rVV10 gives C₈H₆S₂ [P2₁/c] (+1.5% uniaxial strain along [001]) a CBM effective mass of 2.68 m₀.

r2SCAN meta-GGA gives orthorhombic BaSi2 [Pnma] (+1.2% biaxial strain in the (100) plane) a CBM effective mass of 0.42 m₀.

r2SCAN meta-GGA predicts that strontium molybdenum oxide (Sr₃MoO₆) [P2₁/c] (+1% biaxial strain in the (100) plane) has a CBM effective mass of 1.07 m₀.

rVV10 gives C10H3Br2Cl2IN2 [P1] (at 1 GPa) a CBM effective mass of 3.66 m₀.

rVV10 gives C₃H₅AuClN [P2₁/m] (remark: doubtful) a CBM effective mass of 2.53 m₀.

r2SCAN meta-GGA gives magnesium thallium cadmium fluoride (MgTl₂CdF₆) [P4/mmm] a CBM effective mass of 0.48 m₀.

r2SCAN+D3(BJ) predicts that AgH₄WNSe₄ [I4̄] has a CBM effective mass of 2.09 m₀.

rVV10 gives C6H2B2Cl2Se4 [P-1] (-1% biaxial strain in the (001) plane) a CBM effective mass of 1.09 m₀.

Experimentally, InS (orthorhombic, Pnnm) at ambient pressure has an electron mass of 0.4 m_e. PBEsol+D3(BJ) predicts that InS [P63/mmc] (at 8 GPa) (remark: doubtful) has a CBM effective mass of 0.14 m₀.

r2SCAN meta-GGA predicts that lithium tetraselenophosphate (Li₃PSe₄) [Pmn2₁] (-2.4% biaxial strain in the (010) plane, other dimensions held) (remark: doubtful) has a CBM effective mass of 0.87 m₀.

AK13 predicts that the Cs-K-In-Bi compound CsKInBi [R3m] has a CBM effective mass of 0.68 m₀.

GLLB-SC predicts that beta-germanium nitride has a CBM effective mass of 0.26 m₀.

DFT (PBEsol) predicts that Mg3STe2 [Imm2] has a CBM effective mass of 0.20 m₀.

DFT (PBEsol) predicts that strontium orthostannate (Sr₂SnO₄) [P4₂/ncm] (+3.6% biaxial strain in the (001) plane, other dimensions held) has a CBM effective mass of 0.39 m₀.

WC gives rubidium zinc iodide (RbZn₂I₅) [C2] a CBM effective mass of 0.31 m₀.

HSE06 hybrid DFT predicts that ScB₂N₃ [P6₃/m] has a CBM effective mass of 0.42 m₀.